| formula | space group | theory | result | measured |
|---|---|---|---|---|
| Ta2NiAl3 | R-3m | r²SCAN | density 9.50 g/cc; signed distance to the hull of all other phases (positive above) 11 meV atom⁻¹; E_coh per atom 5.74 eV/atom; electronic density of states at the Fermi level N(EF) 0.47 per eV per atom | - |
| Ti₂InN | P4/nmm | r²SCAN | density 6.30 g/cc; signed distance to the hull of all other phases (positive above) 150 meV atom⁻¹; E_coh per atom 5.19 eV/atom; electronic density of states at the Fermi level N(EF) 0.43 per eV per atom | Ti2InN (P63/mmc): density 6.54 g/cm³ (theoretical density from lattice parameters) |
| Bi2MoO6 | Pca21 | r²SCAN | density 8.07 g/cc; signed distance to the hull of all other phases (positive above) -18 meV atom⁻¹; E_coh per atom 4.77 eV/atom | density 8.26 g/cm³ (γ, observed density) |
| LuPtP | F4̄3m | r2SCAN+rVV10 | density 11.87 g/cc; signed distance to the hull of all other phases (positive above) 357 meV atom⁻¹; E_coh per atom 5.82 eV/atom; electronic density of states at the Fermi level N(EF) 0.03 per eV per atom | - |
| Na₂ZnPbSn₄ | P1 | r²SCAN | density 5.66 g/cc; signed distance to the hull of all other phases (positive above) 24 meV atom⁻¹; E_coh per atom 2.58 eV/atom; electronic density of states at the Fermi level N(EF) 0.02 per eV per atom | - |
| TlBa₂PbO₆ | Pmna | r2SCAN+rVV10 | density 8.31 g/cc; E_coh per atom 4.48 eV/atom; electronic density of states at the Fermi level N(EF) 0.277 per eV per atom | - |
| LaGaGeO5 | P-1 | r²SCAN | density 6.01 g/cc; signed distance to the hull of all other phases (positive above) 19 meV atom⁻¹; E_coh per atom 5.67 eV/atom | - |
| GeO2 | Pbca | r²SCAN | density 5.99 g/cc; signed distance to the hull of all other phases (positive above) 62 meV atom⁻¹; E_coh per atom 4.94 eV/atom | GeO2 (phase not stated): cohesive energy 5.01 eV per atom (heats of formation); GeO2 (tetragonal, P42/mnm): density 6.239 g/cm³ (298 K) |
| MgZn₂Sb₂ | P3̄m1 | r²SCAN | density 5.65 g/cc; signed distance to the hull of all other phases (positive above) 20 meV atom⁻¹; E_coh per atom 2.14 eV/atom; electronic density of states at the Fermi level N(EF) 0.11 per eV per atom | - |
| Zr₂NTe₂ | P3̄m1 | r²SCAN | density 6.75 g/cc; signed distance to the hull of all other phases (positive above) 202 meV atom⁻¹; E_coh per atom 5.36 eV/atom; electronic density of states at the Fermi level N(EF) 0.43 per eV per atom | - |
| Sr₃As₄ | Fdd2 | r2SCAN+rVV10 | density 4.72 g/cc; signed distance to the hull of all other phases (positive above) -11 meV atom⁻¹; E_coh per atom 3.75 eV/atom | - |
| MgMo₂C₃ | P6₃/mmc | GGA-PBEsol | density 6.68 g/cc; signed distance to the hull of all other phases (positive above) 288 meV atom⁻¹; electronic density of states at the Fermi level N(EF) 0.48 per eV per atom | - |